Calculated properties

At the DFT (r2SCAN) level, orthorhombic YAuAl (Pnma) shows a g(EF) of 0.51 per eV per atom. According to r2SCAN+rVV10, monoclinic Y4SbTeSe2 (P2/m) has a g(EF) of 0.40 per eV per atom. According to DFT (r2SCAN), orthorhombic CePt4P2 (Pnma) has a g(EF) of 0.48 per eV per atom. At the DFT (r2SCAN) level, tetragonal CaCu2Au4 (I4/mmm) shows a g(EF) of 0.35 per eV per atom. At the DFT (r2SCAN) level, monoclinic Mg3Al8 (C2/m) shows a g(EF) of 0.37 per eV per atom. According to DFT (r2SCAN), tetragonal Y2Ni2Pt5Al (P4/mbm) has a g(EF) of 0.58 per eV per atom. At the DFT (r2SCAN) level, tetragonal Y5Cu4Zn (P4/mmm) shows a g(EF) of 0.56 per eV per atom. According to DFT (r2SCAN), monoclinic SrIn2Sn (P21/m) has a g(EF) of 0.29 per eV per atom. According to DFT (r2SCAN), tetragonal FeRh3Al4 (P4/mmm) has a g(EF) of 0.15 per eV per atom. At the r2SCAN+rVV10 level, monoclinic MnTeSe4 (C2/m) shows a g(EF) of 0.24 per eV per atom. At the DFT (r2SCAN) level, SrNi4As2 (Cmmm) shows a g(EF) of 0.90 per eV per atom. According to DFT (r2SCAN), orthorhombic Y3RhIr2ZnSn2 (Amm2) has a g(EF) of 0.57 per eV per atom.